DFT results

HSE06 gives a random alloy of Lu2Ru1.75Ti0.25O7 (Fd-3m) a computed E_gap of 1.65 eV. r2SCAN with HSE06 band edges gives the point defect Cd_i in CdBeS2 (Pna2_1, No. 33) (defect formation energy minimized over growth conditions) a defect formation energy of the +2 charge state for EF at the valence band edge of -0.74 eV, a defect formation energy of the +1 charge state for EF at the valence band edge of 1.74 eV, a defect formation energy of the 0 charge state for EF at the valence band edge of 4.44 eV, a defect formation energy of the -1 charge state for EF at the valence band edge of 7.53 eV and a defect formation energy of the -2 charge state for EF at the valence band edge of 10.89 eV. r2SCAN predicts that a (101)-oriented Hf2PdSb3 surface (P-4m2, No. 115) (top layer Sb, then Pd and, on the other side, top layer Sb, then Sb and Hf) has a mean surface energy γ of 1.13 J m-2 and an isotropic part of the mean tensile surface stress of 0.6 N/m. r2SCAN+rVV10 with HSE06 band edges predicts that the point defect Cr_Ga in GaTeCl (Pnnm, No. 58) (defect formation energy minimized over growth conditions) has a defect formation energy of the +1 charge state for EF at the valence band edge of 1.37 eV, a defect formation energy of the 0 charge state for EF at the valence band edge of 1.61 eV, a defect formation energy of the -1 charge state for EF at the valence band edge of 3.21 eV, a defect formation energy of the -2 charge state for EF at the valence band edge of 5.99 eV and a defect formation energy of the -3 charge state for EF at the valence band edge of 8.46 eV. r2SCAN gives the (01-12) surface of MoB3 (R-3m) (ending in half a plane of B over MoB2) a half the trace of the surface stress tensor (tensile positive) of 1.6 N/m. r2SCAN gives a (001)-oriented epsilon-tricopper antimonide surface (top layer Sb, then Cu) a specific surface energy of 0.35 J m-2. r2SCAN with HSE06 band edges predicts that the point defect H_i in BaZn2Si2O7 (Cmcm, No. 63) (defect formation energy minimized over growth conditions) has a defect formation energy of the +1 charge state for EF at the valence band edge of -1.97 eV and a defect formation energy of the -1 charge state for EF at the valence band edge of 6.10 eV. r2SCAN gives the (21-34) surface of ZrNb3O6 (R-3) (ending in Zr0.5Nb0.5O2 (out of ZrNb3O6) over Zr0.5Nb2.5O4 (out of ZrNb3O6) and ZrNb3O6, from the bulk band edges) an EA of 2.28 eV. r2SCAN gives the (101) surface of BaLa2FeS5 (I4/mcm) (ending in half a plane of S over La) a specific surface energy of 0.68 J m-2. r2SCAN+rVV10 gives a random alloy of W0.872Te0.128S2 (R3m) (remark: The semilocal gap was 0.10 eV narrower at other k-points than at the end members' valleys, so the gap is too wide by about that) a ΔEf of -0.68 eV/atom. r2SCAN with HSE06 band edges predicts that Mg on Cu's site in Cu6SnWSe8 (F-43m) (in the growth that favours it most) (remark: further charges may be stable) has a defect formation energy of the +1 charge state for EF at the valence band edge of 0.26 eV and a defect formation energy of the 0 charge state for EF at the valence band edge of 1.10 eV. r2SCAN predicts that a random alloy of Si0.633Ir0.367C (F-43m) has an alloy mixing energy E_mix of 250.6 meV per atom, a mixing enthalpy interaction parameter of 2.158 eV per shared site, a mass per unit volume of 7.48 g/cm^3 and an excess volume relative to Vegard's law of 1.4 %.